Calculated properties

4H-Cu (#194); MEAM (force field); ΔE vs. FCC: 3.73 meV atom⁻¹
2H-Au, initially HCP; AM05 (remark: doubtful); ΔE vs. FCC: 3.46 meV atom⁻¹
hcp Ca; WC (remark: doubtful: it includes the strain energy of another functional's geometry); ΔE vs. FCC: -0.91 meV atom⁻¹
hcp Sr (#194); TPSS (remark: doubtful: it includes the strain energy of another functional's geometry); ΔE vs. FCC: -1.91 meV atom⁻¹
Pb (Im-3m); MEAM (force field); ΔE vs. FCC: 28.70 meV atom⁻¹
dhcp Pd (#194); EAM (force field); ΔE vs. FCC: 1.52 meV atom⁻¹